We ran GGA-PBE on half-Heusler SnPtMn (space group F-43m, no. 216) and found that its formation energy is -0.33 eV/atom. We ran GGA-PBEsol on Rb2SeCl3I3 (space group R3m, no. 160) and found that its formation energy is -1.02 eV/atom.